Computed values

Si(111) with a full layer of H, one on each top Si atom, etch step (*Si)3SiH + HF(g) → (*Si)3SiF + H2(g) (HF replacing H), 1.15 nm^2 surface supercell / r2SCAN+rVV10 (remark: this method missed its lab check on barriers) / barrier height measured from the adsorbed state: 1.33 eV / transition-state energy relative to the separated reactants: 1.19 eV / E_a,rev (from the adsorbed products): 2.24 eV
β-Si3N4(0001) with 6.0 OH and 6.0 NH per nm², reaction N-H* + butanal → N-(butanal·H)*, 1.50 nm² cell, gas at 10 Pa / transition-state theory on rev-vdW-DF2//r2SCAN+rVV10 (remark: this method missed its lab check on sticking probabilities; a lower path may exist; the product can fall back, so it assumes a further step that takes 1 s; the slab has a lower form; with estimated vibrations) / log10(r_net / s⁻¹) per site at 150 °C, competing reactions neglected: -27.1 / log10(r_net / s⁻¹) per site at 250 °C, competing reactions neglected: -24.7 / log10(r_net / s⁻¹) per site at 350 °C, competing reactions neglected: -23.1 / log10(r_net / s⁻¹) per site at 450 °C, competing reactions neglected: -21.9
first transition state in the aqueous cleavage of the Ge-O bond of GeH2(SiH3)-OH (a cluster model of SiGe) by OH⁻, 3 further explicit waters, etchant at 1 mol/L, associative path; at this point: Ge-O forms and H transfer / ωB97M-V/SMD//B3LYP-D4 / WBI(Ge–O_leaving): 0.58 / central Ge atomic charge (IAO): 0.63 e / leaving-oxygen IAO charge: -0.91 e / forming-bond Ge–O Wiberg index: 0.21
β-ZrF4(100), reaction Zr(CF3COO)* + 3 F* → Zr vacancy + ZrF3(CF3COO)(g) at a top Zr atom (originally bonded to 6 F), 1.54 nm² cell / HSE06-D3(BJ)//r2SCAN+rVV10 (remark: not checked against measurements) / etch product desorption energy: 3.75 eV
reaction CF3C(O)2CHC(CF3)O* → hfac* + O* on Ir(211), hfac: hexafluoroacetylacetonate / RPBE//rev-vdW-DF2 (remark: not checked against measurements) / ΔE of reaction with adsorbates at infinite separation: -1.26 eV
non-crystalline SiO2 with 4.1 surface OH groups per square nanometer, reaction O-H* + MoO2Cl2 → O-MoO2Cl* + HCl at a full inhibitor layer of pinacolborane (bound by HBpin + H* → BC6H12O2* + H2; 2.8 per nm²), simulation cell cross-section 1.45 nm² / r2SCAN+rVV10 (remark: one patch of a glass that a learned potential made; the reference layer relaxed to a lower form; the slab has a lower form) / d(H–Cl) of the reacting pair at the TS: 1.38 Å / d(Mo–O) of the reacting pair at the TS: 2.02 Å / d(O–H) of the reacting pair at the TS: 1.45 Å / d(Mo–Cl) of the reacting pair at the TS: 2.63 Å
Al3Sc in Pm-3m, free-standing 1.3 nm diameter [100] nanowire, modeled as a periodic Al24Sc8 cell of 32 atoms / RPBE on rescaled r2SCAN geometries (remark: this method missed its lab check on elements' work functions) / WF: 3.75 eV
bare Ru(0001), reaction [C5H14NSi]* + Ru(dmpd)2 → dmpd* + [C5H14NSi]Ru(dmpd)* (Ru(dmpd)2 = bis(2,4-dimethylpentadienyl)ruthenium) at a full inhibitor layer of (dimethylamino)trimethylsilane (bound by SiMe3(NMe2) → SiC5H14N* + ½ H2; 1.9 per nm²), 1.57 nm² cell, gas at 10 Pa / transition-state theory on r2SCAN+rVV10 (remark: not checked against measurements; from a constrained structure, not a true saddle; with estimated vibrations) / log10 A (s⁻¹), reaction from the adsorbed state, 250 °C: 12.3 / log10[k(250 °C)/s⁻¹] for the adsorbed precursor state reacting: -18.6
Mo (110), bare, reaction [C2H5O]* + Ru(EtCp)2 → EtCp* + [C2H5O]Ru(EtCp) (Ru(EtCp)2 = bis(ethylcyclopentadienyl)ruthenium) at a full inhibitor layer of ethanol (bound by EtOH → C2H5O* + ½ H2; 5.9 per nm²), simulation cell cross-section 1.54 nm² / rev-vdW-DF2//r2SCAN+rVV10 (remark: not checked against measurements; a structure isn't fully relaxed; an inhibitor lifts off the surface, over an unknown barrier; from a constrained structure, not a true saddle) / transition-state energy relative to the separated reactants: 5.07 eV / barrier height measured from the adsorbed state: 5.66 eV
amorphous oxide of In and Zn in the atomic ratio 1:1, Zn atom (neighbours O at 1.87, 1.93 and 2.12 Å; nearest metal In at 2.90 Å; 2.32 Å from the defect) at an O vacancy holding one H (charge 0; as H on metal; the missing O was bonded to 2 In and 2 Zn; nearest metals In at 2.0 Å, Zn at 2.1 Å, In at 2.2 Å, Zn at 2.3 Å and Zn at 3.0 Å) / r2SCAN (remark: a learned potential made the glass; it may ionize in a larger cell; this form is never the stable one in HSE06) / spin-up minus spin-down s-electron count in the atomic PAW sphere: 0.025 electrons / n_p↑ − n_p↓ within the atomic PAW sphere: 0.038 electrons / d-projected spin population within the atomic PAW sphere: 0.017 electrons
Cu (111), bare, RuO4 adsorbed on a full inhibitor layer of 1,3-dimethylimidazol-2-ylidene (bound by IMe → C5H7N2* + ½ H2; 3.4 per nm²), simulation cell cross-section 1.48 nm² / transition-state theory on rev-vdW-DF2//r2SCAN+rVV10 (remark: not checked against measurements; the inhibitors move aside, over an unknown barrier; with estimated vibrations) / activation energy of non-dissociative desorption at 250 °C (Arrhenius): 2.37 eV / log10(k_des/s⁻¹) for molecular desorption at 150 °C: -11.2 / log10(k_des/s⁻¹) for molecular desorption at 250 °C: -5.8 / log10(k_des/s⁻¹) for molecular desorption at 350 °C: -2.1
Si2N2O in Cmc2_1, vacancy–Al defect pair (V_O–Al_Si), charge 0, spin 1/2, about C1 symmetry, nucleus: Si with 3 N at 1.71 Å, with the most spin / r2SCAN on HSE06 geometries (remark: this charge is never the stable one) / integrated spin magnetization in the atom's Voronoi volume: 0.435 electrons
a-In–Ga–Zn–O with cation ratio In:Ga:Zn = 1:4:1, Ga atom (bonded to 4 O; 2.62 Å from the defect) at an O vacancy (charge +2; the missing O was bonded to 1 In and 2 Ga; nearest metals Ga at 2.6 Å, In at 2.7 Å, Ga at 3.1 Å, Ga at 3.3 Å and Zn at 3.4 Å) / r2SCAN (remark: such values missed their lab check; a learned potential made the glass; includes a lasting rearrangement of the glass) / nuclear quadrupole coupling constant C_Q of ⁷¹Ga: 18.0 MHz / asymmetry η_Q of the quadrupole coupling tensor: 0.76
3C-SiC, substitutional K on the Si site, q = +1, S = 2/2, without phonon–carrier scattering, n_def = 1×10²⁰ cm⁻³ / r2SCAN + T-matrix and Boltzmann transport (remark: this method missed its lab check on dopants that give free carriers; the defect's scattering is probably a little low; leaves out scattering by the defect's spin or reorientation; may not be converged in the phonon mesh) / LTC at 300 K with a 20 nm boundary MFP: 28.9 W m⁻¹ K⁻¹ / LTC at 300 K with a 100 nm boundary MFP: 61.2 W m⁻¹ K⁻¹ / LTC at 300 K with a 1000 nm boundary MFP: 98.3 W m⁻¹ K⁻¹
Ti2C in Fd-3m / optB88-vdW//rev-vdW-DF2 (remark: not checked against measurements) / enthalpy of formation at 298 K (harmonic approximation): -0.711 eV atom⁻¹
WI3 on Si-terminated tetragonal WSi2(112) / rev-vdW-DF2 / shortest interfacial W–Si bond, adsorbate W to surface Si: 2.49 Å / shortest W(adsorbate)–W(surface) bond length: 3.20 Å / shortest interfacial I–Si bond, adsorbate I to surface Si: 2.59 Å / longest tungsten-iodine bond length in the adsorbate: 3.01 Å
HfO2 in the tetragonal P42/nmc structure with Nd replacing 12.5% of the cations, charge-balanced by vacancies on 3.12% of the O sites, zero external stress, random alloy modelled by one Hf28Nd4O62 SQS / r2SCAN+rVV10 (remark: the tetragonal cell is distorted, and is tetragonal only on average; the cell is held, and may deform if free) / effective frequency of the polar phonons: 199 cm-1
monoclinic HfO2 in P2_1/c, substitutional As on the Hf site, total magnetic moment 0 μB for q = -3 and 1 μB for q = -4 / HISS (remark: one charge is never the lowest (negative U); the same atoms are lower as another defect; it has rearranged away from the named sites; this method missed its lab check) / (3-/4-) thermodynamic transition level above the valence band edge: 6.29 eV / (3-/4-) thermodynamic transition level below the conduction band edge: 0.28 eV
Si0.5Ge0.5(100)-2×1 with one H per dimer atom, post-adsorption of 2.4 HF/nm², reaction HF(g) → HF(surface, split or whole), 1.23 nm^2 surface supercell / r2SCAN+rVV10 (remark: this method missed its lab check on metals; a rebuilt layer, which a real surface needn't reach; one random arrangement of the alloy) / mean energy of reaction for building up this coverage from zero: -1.43 eV / interval-averaged reaction energy (coverage from 1.6/nm² to the current coverage): -1.59 eV
Cl_O in a-InGaZnO4, E_F − E_CBM = 0, vs. ½Cl2 and ½O2 / r2SCAN (remark: a learned potential made the glass; not checked against measurements; some of its traps are shallow in r2SCAN, and may ionise in a larger cell) / standard deviation of the site-dependent formation energy for the charge state q = -1: 0.63 eV
oxygen vacancy in amorphous indium–zinc oxide (In:Zn atomic ratio 1:3), average over 7 sites, each O site surrounded by 2 In + 2 Zn / HSE06 (remark: a learned potential made the glass; probably too shallow; leaves out levels buried in the valence band; some of its traps are shallow in r2SCAN, and may ionise in a larger cell) / occupied Kohn–Sham defect level relative to the CBM, q = 0: -0.84 eV
S substituting for Si at the metastable form of the coincidence interface of tetragonal MoSi2(110) with O-terminated α-quartz SiO2(0001), one solute atom per 1.59 nm², matched at 9:7 surface cells, rotated by 19°, SiO2 strained by 4.4% and 4% / RPBE (remark: not checked against measurements; an idealized interface, with no sites tried inside the SiO2; the partner has distorted; the clean interface may be only metastable) / lowest segregation energy, referenced to a substitutional site in bulk MoSi2 (negative values favour segregation): -2.47 eV
clean (0001) face of Al2O3 in the alpha phase, surface Al atom (bonded to 3 O, and to C of the adsorbate; 0.3 Å above the adsorbate-free surface's top heavy atom) beside intact adsorbed thiophene, adsorption density 0.73 nm⁻² / r2SCAN on r2SCAN+rVV10 geometries / atoms-in-molecules (AIM) charge on Al in the ground state: 2.45 e / Bader charge on Al in the core-hole state, including the charge of the hole: 2.83 e
V_O+2Cl near the interface of a-SiO2 on a-InGaZnO4 (model 2), at a depth of 1.2 Å in amorphous InGaZnO4 from interface 1 / HSE06 (remark: one site in one model; shallow levels aren't counted; includes a wider rearrangement of the stack) / equilibrium charge state for E_F = E_VBM of a-InGaZnO4: 2 e / thermodynamically stable charge state for E_F at the a-InGaZnO4 CBM: 0.00 e
Rh in Fm-3m, Ge migration by the vacancy mechanism, path: the lowest for long-range travel, on Rh's site, paired with a vacancy of Rh / PBEsol / migration energy: 1.63 eV
gaseous Ti(N(CH3)2)4 / PBE0-D3(BJ) / μ: 0.01 D / highest occupied molecular orbital energy: -5.79 eV / calculated H-L gap: 5.35 eV / ZPE: 855.4 kJ mol⁻¹ / molar entropy in the standard state at 298 K: 607 J/(mol K)
bare TiN(100), MoOF4 adsorbed on a full inhibitor layer of acetylacetone (enol) (bound by Hacac → C5H7O2* + ½ H2; 3.4 per nm²), 1.78 nm² cell / transition-state theory on r2SCAN+rVV10 (remark: not checked against measurements; each molecule is taken to wait as the bound ion; its electronic state is in doubt; the adsorbed precursor is ionized, so this holds only at about one per cell; with estimated vibrations) / activation energy of non-dissociative desorption at 400 °C (Arrhenius): 1.71 eV / log10 of the pre-exponential factor for molecular desorption in s⁻¹ at 400 °C: 15.9 / log10(k_des/s⁻¹) for molecular desorption at 250 °C: -0.6 / log10(k_des/s⁻¹) for molecular desorption at 400 °C: 3.1 / log10(k_des/s⁻¹) for molecular desorption at 550 °C: 5.4
dissociation of adsorbed CH3NH into adsorbed CH2NH and H on the Ni/Si-terminated NiSi(111) surface / harmonic transition-state theory on rev-vdW-DF2 (remark: this method missed its lab check on barriers; the barrier may be too low, as DFT didn't follow the whole path) / base-10 logarithm of the forward reaction rate constant in s⁻¹ at 200 °C: 2.8 / base-10 logarithm of the forward reaction rate constant in s⁻¹ at 300 °C: 4.3 / base-10 logarithm of the forward reaction rate constant in s⁻¹ at 400 °C: 5.4 / lg(k_rev/s⁻¹) at 300 °C, site-normalised, unit coverages: 1.6
the aqueous oxidation of the Si-Si bond of Si(GeH3)(SiH3)(OH)-SiH3 (a cluster model of SiGe) by peracetic acid, 3 further explicit waters, etchant at 1 mol/L, multistep oxidation / ωB97M-V/SMD//B3LYP-D4 (remark: this method missed its lab check) / free energy of the product complex with respect to the isolated reactants at 25 °C: -504.5 kJ mol⁻¹
AlN, substitutional Ag on the Al site, defects of charge -2 at 1×10²⁰ cm⁻³, no scattering by free electrons or holes, mean over crystal directions / PBEsol (partly with r2SCAN force constants) + T-matrix and Boltzmann transport (remark: the same calculation in r2SCAN missed its lab check on dopants that give free carriers; the defect's scattering is probably a little low; from a small supercell, whose images affect the defect strongly) / LTC at 300 K with a 20 nm boundary MFP: 26.2 W m⁻¹ K⁻¹ / LTC at 300 K with a 100 nm boundary MFP: 51.9 W m⁻¹ K⁻¹ / LTC at 300 K with a 1000 nm boundary MFP: 77.8 W m⁻¹ K⁻¹
pristine InP(110), surface In atom (bonded to 3 P, and to N of the adsorbate; 0.1 Å below the adsorbate-free surface's top heavy atom; one of 2 alike) beside the adsorbed product of the step Hf(NMe2)4 → Hf(NMe2)3* + NMe2*, adsorption density 0.68 nm⁻² / PBEsol ΔSCF on r2SCAN+rVV10 geometries (remark: its lab check passed, but had no case like this; the product may have lower forms) / ΔE_B(In 3d5/2) relative to the substrate line: -0.25 eV
a-In–Ga–Zn–O with cation ratio In:Ga:Zn = 1:3:6, Ga atom (bonded to 4 O; 2.34 Å from the defect) at interstitial H (charge -1; as H on metal; nearest metals Zn at 1.6 Å, Zn at 1.7 Å, Ga at 2.3 Å, Zn at 2.8 Å and In at 3.1 Å) / HSE06 on r2SCAN geometries (remark: such values missed their lab check; a learned potential made the glass; usually not the lowest form at this charge) / nuclear quadrupole coupling constant C_Q of ⁷¹Ga: -14.7 MHz